DFT results

[PET-OMat-S (machine-learned potential)] SnGe5Se6 (Pm, No. 6), (001) plane strained biaxially by -0.5%: mean atomic volume = 24.5 Å³/atom